Crystal & Method & Remark & Result \\
\hline
the reaction CCCO* → C2* + CO* on Ru(10-15) & rev-vdW-DF2 & - & dTS(C–C) of the breaking bond 1.74 Å; transition-state imaginary-mode wavenumber with immobile slab atoms, sign dropped 457 cm^-1; Bader charge on the adsorbate in the transition state (net) -1.00 e; ZPE correction to the forward barrier -0.05 eV \\
Br loss from GeClBr⁺ to give GeCl⁺ in the gas phase & ωB97M-V//ωB97X-D3(BJ) & not checked against measurements & ΔE of dissociation at 0 K 0.83 eV \\